{"compound": "tetragonal CdGa2GeAs4", "space_group": "I-42m, No. 121", "method": "r2SCAN", "net spin moment [μB per atom]": 0.0}
{"compound": "hexagonal Li6BeO4", "space_group": "P63mc, No. 186", "method": "r2SCAN", "net spin moment [μB per atom]": 0.0}
{"compound": "Au4Ga3", "space_group": "I-43d", "method": "r2SCAN", "net spin moment [μB per atom]": 0.0}
{"compound": "NaCl-type cadmium(II) sulfide", "method": "r2SCAN", "net spin moment [μB per atom]": 0.0}
{"compound": "trigonal NaAgGaAlO4", "space_group": "P3m1, No. 156", "method": "r2SCAN+rVV10", "net spin moment [μB per atom]": 0.0}
{"compound": "tetragonal LiAgCdSnSe4", "space_group": "I-4, No. 82", "method": "r2SCAN", "net spin moment [μB per atom]": 0.0}
{"compound": "cubic NbCoGe", "space_group": "F-43m, No. 216", "method": "r2SCAN", "net spin moment [μB per atom]": 0.0}
{"compound": "orthorhombic CsAlO2 (caesium aluminate)", "space_group": "Cmce, No. 64", "method": "r2SCAN+U", "net spin moment [μB per atom]": 0.0}